Calculated properties

DFT-r2SCAN predicts that an O atom (bonded to 3 Ga; 2.89 Å from the defect) at an O vacancy (charge 0; the missing O was bonded to 3 Ga; nearest metals Ga at 1.7 Å, Ga at 1.9 Å, Ga at 3.1 Å, Ga at 3.2 Å and Ga at 3.7 Å) in Ga2O3 in the amorphous state (remark: such values missed their lab check; a learned potential made the glass; includes a lasting rearrangement of the glass) has an oxygen-17 quadrupolar coupling C_Q of 5.48 MHz and a η (EFG) of 0.66.

harmonic free energies on RPBE//rev-vdW-DF2 gives I-covered Mo5Si3(110) surface with Si termination (atomic I adlayer) (slab cell with a surface area of 1.01 nm²) (remark: not checked against measurements; rough, and ignores reactions) an equilibrium surface coverage at 200 °C under 10 Pa of I2 of 6.0 per nm², an equilibrium surface coverage at 300 °C under 10 Pa of I2 of 5.0 per nm² and an equilibrium surface coverage at 400 °C under 10 Pa of I2 of 3.0 per nm².

RPBE//rev-vdW-DF2 predicts that adsorbed SiF on Si-terminated IrSi(011), with lattice axes ordered b < a < c (slab cell with a surface area of 1.57 nm²) (remark: not checked against measurements) has a ΔE_f per adsorbate at θ = 10.2 nm⁻² (ref. HF(g), SiH4(g), H2(g)) of -1.17 eV.

HSE06 on r²SCAN geometries gives an O atom (bonded to 2 Ga and 2 Zn; 3.86 Å from the defect) at interstitial H (charge -1; as H on metal; nearest metals In at 1.9 Å, In at 2.0 Å, Zn at 2.8 Å, In at 2.9 Å and Ga at 3.2 Å) in amorphous In-Ga-Zn oxide (In:Ga:Zn = 1:4:1) (remark: such values missed their lab check; a learned potential made the glass; usually not the lowest form at this charge) an oxygen-17 quadrupolar coupling C_Q of 2.67 MHz.

DFT-r2SCAN predicts that an In atom (bonded to 6 O; 3.85 Å from the defect) at interstitial H (charge -1; as a hydroxyl; nearest metals Ga at 2.4 Å, In at 2.8 Å, In at 2.9 Å, In at 3.1 Å and Ga at 3.1 Å) in amorphous In-Ga-Zn-O (In:Ga:Zn = 3:2:1) (remark: not checked against measurements; a learned potential made the glass; metals trap two of the electrons, and in HSE06 such forms are almost never as stable as charge +1; includes a lasting rearrangement of the glass; without the cell's charged background, about 0.2 eV higher per unit of positive charge; with the core hole its sign may differ) has an initial-state ΔBE(In 1s) vs. the In mean in the defect-free film of 0.30 eV and an initial-state contribution to the In 1s binding energy shift, referenced to the same atom with no defect present of 0.05 eV.

transition-state theory on r²SCAN+rVV10 predicts that TaCl5 adsorbed on a full inhibitor layer of aniline (bound by aniline → C6H6N* + ½ H2; 1.9 per nm²) on pristine Ru(0001) (in-plane cell area 1.57 nm²) (remark: not checked against measurements; the inhibitors move aside, over an unknown barrier; with estimated vibrations) has an activation energy for molecular desorption from the Arrhenius equation at 400 °C of 2.60 eV, a log10 A (s⁻¹), molecular desorption, 400 °C of 18.0, a log10 of the rate constant for non-dissociative desorption in s⁻¹ at 250 °C of -7.1, a log10 of the rate constant for non-dissociative desorption in s⁻¹ at 400 °C of -1.5 and a log10 of the rate constant for non-dissociative desorption in s⁻¹ at 550 °C of 2.1.

r²SCAN+rVV10 gives the removal of one surface atom as SiF4(g) on Si(100)-(2×1), with one Cl on each dimer atom, after replacing 5.1 Cl per nm² by F (1.18 nm² cell) (remark: not checked against measurements; an upper bound) an energy required for removal at the least strongly held site found, any ligands being taken from the surface of 4.29 eV.

DFT (LDA) gives gallium-doped wurtzite Al0.75Sc0.25N (33.3% of cation sites) (relaxed lattice parameters and positions (zero stress), one Al20Ga16Sc12N48 SQS, no configurational averaging) a c-axis longitudinal acoustic velocity with piezoelectric stiffening of 8.15 km s⁻¹.

ωB97M-V//ωB97X-D3(BJ) gives the gas-phase dissociation CoOCl2⁺ (rearranged) → CoCl2 + O⁺ (remark: not checked against measurements; unsure, as CCSD(T) disagrees) a ΔE of dissociation at 0 K of 4.70 eV.

r²SCAN-D4//ωB97X-D3(BJ) predicts that the gas-phase dissociative electron attachment e⁻ + W(CO)4(PH3) → W(CO)4⁻ + PH3 (remark: not checked against measurements) has a thermodynamic threshold (T = 0 K) of -0.53 eV.

r²SCAN + a Boltzmann size-effect model predicts that FeB-type titanium monosilicide ((111) surface orientation, in-plane transport direction orthogonal to [01-1], no grain boundaries, purely diffuse surface scattering) (remark: not checked against measurements; its bulk resistivity comes from a calculation that missed its lab check) has a thin-film resistivity at 295 K and 5 nm thickness of 48.9 μΩ·cm, a thin-film resistivity at 295 K and 10 nm thickness of 35.6 μΩ·cm and a thin-film resistivity at 295 K and 20 nm thickness of 28.2 μΩ·cm.

DFT-r2SCAN gives a Ga atom (neighbours O at 1.86, 1.87 and 1.92 Å; H at 1.53 Å; nearest metal Ga at 2.94 Å; 1.53 Å from the defect) at interstitial H (charge -1; as H on metal; nearest metals Ga at 1.5 Å, Ga at 2.5 Å, In at 2.5 Å, Ga at 3.0 Å and Ga at 3.2 Å) in a-InGaO (In:Ga = 1:5) (remark: not checked against measurements; a learned potential made the glass; usually not the lowest form at this charge; includes a lasting rearrangement of the glass; without the cell's charged background, about 0.2 eV higher per unit of positive charge; with the core hole its sign may differ) an initial-state ΔBE(Ga 1s) vs. the Ga mean in the defect-free film of -0.39 eV and an initial-state contribution to the Ga 1s binding energy shift, referenced to the same atom with no defect present of -0.32 eV.

r²SCAN+rVV10 gives a structurally rearranged, initially clean (001) face of monoclinic HfO2 that has adsorbed 8.5 HCl molecules per square nanometer (1.05 nm² slab cell) (remark: a rebuilt layer, which a real surface needn't reach) a vacuum level offset between the modified and unmodified surfaces (modified minus unmodified), referenced to the bulk-like region of the slab of 1.09 eV.

CCSD(T)//PBE0-D3(BJ) gives the gas-phase reaction FeCp2 + HF → FeCpF + CpH (remark: not checked against measurements; a large T1 diagnostic; the products need a change of spin; the barrier from the reactants' complex may be much higher) a one-step activation enthalpy at 298 K relative to the separated reactants of 228.1 kJ mol⁻¹.

r²SCAN with a full core hole predicts that an O atom (neighbours Zn at 2.00 Å (which has 4 O), In at 2.17 Å (5 O), In at 2.27 Å (5 O), In at 2.28 Å (5 O); 2.82 Å from the defect) at an O vacancy (charge +2; the missing O was bonded to 1 In, 1 Ga and 2 Zn; nearest metals Zn at 1.8 Å, In at 2.3 Å, Zn at 2.5 Å, Zn at 3.0 Å and Ga at 3.1 Å) in amorphous In-Ga-Zn oxide (In:Ga:Zn = 1:1:2) (1 eV broadening, energy scale calibrated to ZnO's measured peak) (remark: such values missed their lab check; a learned potential made the glass; includes a lasting rearrangement of the glass) has an E_onset (O K-edge, σ = 0.25 Mb) of 531.32 eV, an O K-edge absorption centroid position in the 528–548 eV window of 538.12 eV, an O K-edge XANES peak energy (peak 1 of 2) of 532.5 eV and a position of the 2nd of 2 oxygen K-edge absorption peaks of 537.1 eV.

LAK on r²SCAN geometries gives a Zn atom (neighbours O at 1.95, 2.01 and 2.08 Å; H at 1.64 Å; nearest metal Zn at 3.01 Å; 1.64 Å from the defect) at interstitial H (charge -1; as H on metal; nearest metals Zn at 1.6 Å, Zn at 1.8 Å, In at 2.7 Å, Zn at 3.2 Å and Zn at 3.6 Å) in a-InGaZnO4 obtained at a quenching rate of 270 K ps⁻¹ (remark: such values missed their lab check; a learned potential made the glass; the structure isn't a minimum in HSE06; usually not the lowest form at this charge) an electric quadrupole interaction constant C_Q(⁶⁷Zn) of -22.3 MHz and a η (EFG) of 0.79.

PBE0-D3(BJ)//ωB97X-D3(BJ) gives the gas-phase dissociative ionization e⁻ + P(vinyl)2 → P(vinyl) + C2H3⁺ + 2 e⁻ (remark: not checked against measurements) a thermodynamic threshold (T = 0 K) of 11.97 eV.

BEEF-vdW on rescaled rev-vdW-DF2 geometries gives B substituting for one Ni atom at a depth of 4.0 Å in Ni/Si-terminated NiSi(111) (unit cell with b < a < c) (remark: the same calculation in rev-vdW-DF2 missed its lab check on pure metals) a substitution energy ΔE_sub (B source: BH3 gas minus 3/2 H2, Ni sink: bulk ferromagnetic Ni) of 1.66 eV.

optB88-vdW//rev-vdW-DF2 predicts that SiHF3(ads) → SiF3(ads) + H(ads) on tetragonal MoSi2(110) (Mo/Si termination) (remark: the same calculation in rev-vdW-DF2 missed its lab check; it probably has a faster way to split; DFT didn't follow the whole path; an earlier saddle may be higher) has a reaction barrier measured from the adsorbed reactant of 0.92 eV and an energy of the activated complex relative to the reactant in the gas phase of -0.14 eV.

rev-vdW-DF2//r²SCAN+rVV10 predicts that the reaction NH2* + Si(nBu)(OH)3 → C4H11O3Si* + NH3 (Si(nBu)(OH)3 = butyltrihydroxysilane) on amorphous Si3N4 with 4.3 NH2 and 4.3 NH per nm² (1.16 nm² cell) (remark: r2SCAN+rVV10 missed its lab check on barriers; its edge-sharing tetrahedra may be unusually reactive; one patch of a glass that a learned potential made; the slab has a lower form) has an E_TS − E_IS, with the adsorbed state as initial state (IS) of 1.02 eV and a ΔE‡ relative to the separated reactants of -0.30 eV.

B3LYP-D4/C-PCM predicts that INT2 for Si–O bond cleavage in Si(OH)2F-OSi(OH)3 (SiO2 cluster model) by aqueous HF2⁻ (3 further explicit waters, etchant at 1 mol/L, associative path; at this point: adduct) has an internuclear distance of the scissile Si–O bond to the leaving group of 1.909 angstrom.

transition-state theory on PBE0-D3(BJ) predicts that the gas-phase reaction Sc(OiPr)3 + NH3 → Sc(NH2)(OiPr)2 + iPrOH (remark: not checked against measurements; the saddle lies below the separated products; the reactants first form a complex; the barrier from the reactants' complex may be much higher) has a log10(k_obs/s⁻¹) under pseudo-first-order conditions, 100 Pa co-reactant, 200 °C of 0.1, a log10(k_obs/s⁻¹) under pseudo-first-order conditions, 100 Pa co-reactant, 300 °C of 1.6 and a log10(k_obs/s⁻¹) under pseudo-first-order conditions, 100 Pa co-reactant, 400 °C of 2.7.

DFT-HSE06 predicts that an O atom (bonded to 2 Si at 1.60 to 1.61 Å with an angle of 133°; 5.4 Å into the amorphous SiO2 from the interface) in a stack of nitrided SiO2 on (001) silicon (remark: one small model of the interface) has a ground-state IAO charge of O of -0.92 e.

DFT-r2SCAN gives substitutional Ag on the Cu site at the (111) extrinsic stacking fault in cubic copper (Fm-3m, cubic) (remark: not checked against measurements) an E_seg at the site nearest the fault plane, negative for binding of -0.008 eV and a minimum segregation energy among sites near the fault, negative if attractive of -0.011 eV.